Compound & Space group & Theory & Remark & Formation energy [eV/atom] \\
\hline
HfSi$_2$GeO$_8$ & P$\bar{1}$, #2 & PW91 & doubtful: it includes the strain energy of another functional's geometry & -2.57 \\